Simulation summary

In the lab, HfO2 (phase not stated) shows a smallest direct gap of 5.9 eV. HSE06@PBE predicts that o-hafnium dioxide [Pca2_1, no. 29] has a theoretical smallest direct gap of 6.581 eV.
DFT (LDA) predicts that orthorhombic Pb2SbTaO6 [Amm2, no. 38] has a theoretical smallest direct gap of 0.949 eV.
HSE06@PBE predicts that orthorhombic hafnium zirconate [Pmmn, no. 59] has a theoretical smallest direct gap of 6.261 eV.
LAK predicts that RbBiO2 [R-3m] has a theoretical smallest direct gap of 2.193 eV.
hybrid DFT (HSE06) predicts that ZnAl2HfO6 [P-3m1] has a theoretical smallest direct gap of 2.753 eV.
DFT-PBEsol predicts that Li4NaF5 [I4/mmm] (+1.12% shear strain between [001] and [100]) has a theoretical smallest direct gap of 7.821 eV.
When ZnS (sphalerite, F-43m) is measured, the band gap is 3.6 eV (at Γ). DFT-PBEsol predicts that 10H-zinc(II) sulfide has a theoretical smallest direct gap of 1.896 eV.
In experiments on unstrained SnS2 (CdI2 type, P-3m1), the smallest direct gap is 2.88 eV (single crystal, forbidden direct transitions, optical absorption). HSE06@PBE gives 2H-SnS2 [P-3m1] (+3% biaxial strain in the (0001) plane) a theoretical smallest direct gap of 1.732 eV.
DFT (LDA) gives monoclinic gallium sesquitelluride [Cc, no. 9] a theoretical smallest direct gap of 0.456 eV.
DFT-PBEsol gives rhombohedral Pt5Ti5Ge3Si2 [R3m, no. 160] ((0001) biaxial strain, ε = +2.4%) a theoretical smallest direct gap of 1.194 eV.
GW (G0W0 from PBE) gives trigonal Mg3SeTe2 [P3m1, no. 156] ((0001) biaxial strain, ε = +0.5%) a theoretical smallest direct gap of 3.099 eV.
RPBE predicts that tetragonal ZnLiNaO2 [I4mm, no. 107] (at p = 7.5 GPa) has a theoretical smallest direct gap of 1.892 eV.
hybrid DFT (HSE06) predicts that cubic rubidium magnesium trifluoride has a theoretical smallest direct gap of 9.657 eV.
GW (G0W0 from PBEsol) predicts that NaNbS2 [P63/mmc] has a theoretical smallest direct gap of 1.774 eV.
PBE0@PBE gives an ultrathin sheet of zirconium disulphide (in-plane εxx = εyy = +2%) a theoretical smallest direct gap of 3.563 eV.
PBE+D4 gives trigonal Ga2InP3 [P3m1, no. 156] ((11-20) biaxial strain, ε∥ = -3.6%, ε⊥ = 0) a theoretical smallest direct gap of 0.989 eV.
HSE06@PBE gives ZrHfSi2O8 [Imm2] a theoretical smallest direct gap of 5.108 eV.
PBE+D3(BJ) gives hexagonal GaInSeTe [P-6m2, no. 187] a theoretical smallest direct gap of 0.278 eV.
hybrid DFT (HSE06) predicts that K4HgCS [R3m] (-2% biaxial strain in the (0001) plane) has a theoretical smallest direct gap of 1.053 eV.
PBE+D4+U predicts that AgBiO2 [P4mm] (on the lattice of AuBiO2) has a theoretical smallest direct gap of 0.596 eV.
HSE06@PBE gives trigonal Na3Cl2I [P-3m1, no. 164] ((0001) biaxial strain, ε = +2.4%) a theoretical smallest direct gap of 3.980 eV.
DFT-PBE predicts that monoclinic Sn2GeN4 [P2_1/m, no. 11] has a theoretical smallest direct gap of 0.270 eV.
DFT-PBE gives monoclinic Zr3GeO8 [P2/m, no. 10] a theoretical smallest direct gap of 2.265 eV.
DFT-PBE gives monoclinic Pb6OSe5 [C2/m, no. 12] a theoretical smallest direct gap of 0.389 eV.